DFT results

1. B2 cobalt monoaluminide [Pm-3m], zinc incorporated on the aluminum sublattice (Zn(Al)), 1 in 16: HISS density of electronic states g(E) within roughly 0.4 eV on either side of the Fermi level 0.113 states/eV per atom
2. hexagonal CsRbLa2O4 [P-6m2]: SevenNet-l3i5 (machine-learned potential) ΔHf -2.6 eV atom⁻¹
3. ZrNbSn2Te8 [Pm]: MACE-MPA-0 (machine-learned potential) (remark: doubtful: it includes the strain energy of another functional's geometry) ΔHf -0.4 eV atom⁻¹
4. Cs2OsCl4Br2 [I4/mmm], neutral Cl-on-Br antisite, 36-atom cell: DFT (PBEsol) average nearest-neighbor outward relaxation at the defect site 0.008 Å, maximum displacement of a host atom from its unrelaxed position 0.038 Å
5. hexagonal V2NAs [P6_3/mmc], (11-20) facet, 7.6 Å film: hybrid DFT (HSE06) theoretical band gap 0.0 eV
6. tetragonal MnFe5Co2 [I4/mmm], neutral vacancy on the manganese sublattice (V(Mn)), 32-atom cell, from the pure elements: PET-OMat-S (machine-learned potential) formation enthalpy 1.5 eV
7. monoclinic Ca3Mg7Ag4 [C2/m], zinc incorporated on the magnesium sublattice (Zn(Mg)) (site 4 of 4), 1 in 21: hybrid DFT (HSE06) substitution energy 0.0 eV
8. rhombohedral Ti2PdCu2Zn2 [R-3m]: HISS theoretical band gap 0.0 eV
9. trigonal MnFePdNi [P3m1], (11-20) facet, 3.8 Å film: DFT (r2SCAN) magnetic moment 2.1 μ_B/atom
10. tetragonal PdTi2Ge2 [P4/mbm], (100) facet, 9.6 Å film: r²SCAN-L density of electronic states g(E) within roughly 0.2 eV on either side of the Fermi level 0.980 states/eV per atom
11. tetragonal YCu4 [I4/mmm], (001) facet, 8.9 Å film: DFT (PBEsol) workfunction 3.6 eV
12. tetragonal NiAgAl2 [P4/mmm]: DFT (r2SCAN) cell volume per atom 14 Å³ per atom
13. orthorhombic Ta6RhPt5 [Immm], neutral platinum antisite on the tantalum site (Pt(Ta)) (next to 6 Pt, 2 Rh and 4 Ta), 36-atom cell: hybrid DFT (HSE06) density of electronic states g(E) within roughly 0.4 eV on either side of the Fermi level 0.450 states/eV per atom
14. tetragonal Cu2ZrF8 [I422], (101) facet, 9.4 Å film: HISS highest spin moment of any atom 0.856 Bohr magnetons
15. trigonal Ba3Fe2PbO9 [P-3m1]: BLYP density of electronic states g(E) within roughly 0.4 eV on either side of the Fermi level 0.226 states/eV per atom, spin polarisation near the Fermi level -12.07 %, highest spin moment of any atom 2.976 Bohr magnetons
16. CsI2 [C2/m]: DFT (r2SCAN) shear modulus (VRH average) 2.46 GPa, isotropic Young's modulus in the Voigt–Reuss–Hill (VRH) scheme 6.66 GPa, isotropic Poisson ratio (VRH) 0.356, speed of sound (longitudinal, polycrystalline) 1.726 km s⁻¹, transverse sound velocity vt of the polycrystalline aggregate 0.817 km s⁻¹, Debye temperature (elastic) 70.65 K
17. monoclinic Co3AgCu2 [Cm], ruthenium incorporated on the cobalt sublattice (Ru(Co)) (next to 4 Ag, 5 Co and 3 Cu), 1 in 18: DFT (PBEsol) density of electronic states g(E) within roughly 0.4 eV on either side of the Fermi level 0.972 states/eV per atom, spin polarisation near the Fermi level -60.49 %, total spin magnetic moment of the cell 28.14 Bohr magnetons, highest spin moment of any atom 1.718 Bohr magnetons
18. hexagonal TiRhAs [P-62m], (10-10) facet, 22.3 Å film: DFT (r2SCAN) density of electronic states g(E) within roughly 0.2 eV on either side of the Fermi level 0.617 states/eV per atom
19. orthorhombic Co2PtNi2Al3 [Cmmm]: hybrid DFT (HSE06) density of electronic states g(E) within roughly 0.4 eV on either side of the Fermi level 0.379 states/eV per atom
20. tetragonal Au2Ag [I4_1/amd], neutral native silver interstitial (Ag(i)), 24-atom cell, Ag-rich: PET-OMAD-S (machine-learned potential) formation enthalpy 4.5 eV
21. cubic MnRhCoGa [F-43m], (110) facet, 4.1 Å film: hybrid DFT (HSE06) density of electronic states g(E) within roughly 0.2 eV on either side of the Fermi level 0.404 states/eV per atom, spin polarisation near the Fermi level -28.78 %, highest spin moment of any atom 4.147 Bohr magnetons
22. cubic Mg6In2N [Fm-3m], (111) facet, 10.2 Å film: DFT-LDA density of electronic states g(E) within roughly 0.2 eV on either side of the Fermi level 0.447 states/eV per atom
23. orthorhombic RbK2Cl3 [Immm]: PBE0@PBE theoretical band gap 7.1 eV
24. orthorhombic manganese monoselenide (MnSe) [Pmm2], silver incorporated on the manganese sublattice (Ag(Mn)) (7-fold site), 1 in 12: optPBE-vdW (remark: doubtful: the moment doesn't fit the electron count, so bands are partly filled on this k-mesh) total spin magnetic moment of the cell 4.403 Bohr magnetons, highest spin moment of any atom 4.020 Bohr magnetons